DFT results

Compound	Space group	Case	Method	Result
rhombohedral Al4Ir2NiRu	R-3m, No. 166	Fe atom occupying an Al lattice site (next to 4 Ir, 1 Ni and 3 Ru), 25% Fe	DFT-PBEsol	lattice constant a 4.177 Å; c-axis lattice parameter 20.46 Å; mean distance between the dopant and its 8 nearest neighbours 2.562 Å; atomic volume change ΔΩ/Ω0 -0.521 %
Al	-	(111) surface slab, about 9 Å thick	revPBE	E_vac − EF 4.0 eV